Computed values

With PET-OMAD-S (machine-learned potential), we obtain for Ta₂NbRu [P4/mmm, tetragonal] (remark: without LO-TO splitting) a highest zone-center phonon frequency of 241 cm-1.
With r²SCAN, we obtain for Ta₈Al [I4/mmm, tetragonal] (+1% biaxial strain parallel to (001), zero out-of-plane strain) (remark: without LO-TO splitting) a highest zone-center phonon frequency of 296 cm-1.
Calculations on Ti₂CoH₂ [I4/mmm, tetragonal] with GGA-PBEsol yield an elastic constant C13 of 136.3 GPa, an elastic constant C33 of 275.8 GPa, an elastic constant C44 of 75.54 GPa, a largest spin moment on one atom of 0.713 μB, a Poisson's ratio (Hill average) of 0.331 and a longitudinal speed of sound in a polycrystal of 6.715 km/s.
Calculations on NiRhAl₂ [R3m, rhombohedral] with PET-OMat-S (machine-learned potential) yield a shear modulus (Hill average) of 66.50 GPa, a Young's modulus (Hill average) of 171.6 GPa, an elastic constant C11 of 212.7 GPa, an elastic constant C12 of 95.51 GPa, an elastic constant C13 of 72.28 GPa and an elastic constant C33 of 336.3 GPa.
Calculations on ZrTiPt [P4/nmm, tetragonal] with SCAN yield a density of states within about 0.2 eV of the Fermi level of 0.568 states/eV per atom.
Calculations on La₂Mn₂O₃Te₂ [I4/mmm, tetragonal] with r²SCAN yield a theoretical smallest direct gap of 1.404 eV.
Calculations on Hf₄CO₃ [Pm3̄m, cubic] with SevenNet-l3i5 (machine-learned potential) yield a bulk modulus of 318 GPa.
Calculations on Li₂AgSO₄F [P4̄2m, tetragonal] with GGA-PBEsol (remark: doubtful: the cell and its end members may not have kept one structure) yield an energy of mixing from Ag3SO4F and Li3SO4F in the P-43m structure of 39.55 meV/atom.
With GGA-PBEsol, we obtain for LaBN₂ [R3̄m, rhombohedral] (-0.75% (101̄0) biaxial strain) a lowest optical phonon at the zone centre (negative if imaginary) of 209.2 cm⁻¹, a mean lattice thermal conductivity at 300 K of 16.78 W/(m K), a lattice thermal conductivity across the c axis at 300 K of 16.54 W/(m K), a lattice thermal conductivity along the c axis at 300 K of 17.26 W/(m K) and a mean lattice thermal conductivity at 300 K with a single isotope of each element of 16.83 W/(m K).
Calculations on ilmenite-type magnesium metagermanate (+1.5% (101̄0) biaxial strain) with rigid-ion Morse (force field) yield a lowest optical phonon at the zone centre (negative if imaginary) of 191.4 cm⁻¹.
With r²SCAN, we obtain for Nb2W3Co4 [P-3m1] a lowest optical phonon at the zone centre (negative if imaginary) of 96.40 cm⁻¹.
With MS-PBEl, we obtain for PdAuNiSn₂ [P3m1, trigonal] (+1% biaxial strain parallel to (101̄0), zero out-of-plane strain) a density of states within about 0.2 eV of the Fermi level of 0.406 states/eV per atom.